At the CCSD(T)//ωB97X-D3(BJ) level, the gas-phase dissociative ionization e⁻ + Hf(OiPr) → Hf⁺ + OiPr + 2 e⁻ (remark: not checked against measurements; an atom's spin-orbit lowering may be too small) shows a 0 K thermochemical threshold energy of 11.87 eV.
At the ωB97M-V//ωB97X-D3(BJ) level, electron-impact ion-pair formation from gas-phase SnCl₃(NC₄H₈) giving SnCl₂(NC₄H₈)⁺ and Cl⁻ (ligand: pyrrolidino) (remark: not checked against measurements) shows a 0 K thermochemical threshold energy of 7.58 eV.